PtNiZn2 [Pmmm], (110) surface, 10.7 Å film / vdW-DF-cx / electron work function 4.62 eV
(101)-oriented tetragonal NaInTe$_{2}$ surface [I4/mcm], 8.1 Å thick film / PBE0@PBE / CBM depth below vacuum 3.32 eV
(001)-oriented rock-salt SrO surface [Fm$\bar{3}$m], 7.7 Å thick film / PBE+D4 / CBM depth below vacuum 1.00 eV; vs measured: SrO (Fm-3m): electron affinity = 1 eV
(110)-oriented diamond cubic Si surface [Fd$\bar{3}$m], slab thickness 3.8 Å, H-passivated / optB88-vdW / CBM depth below vacuum 3.10 eV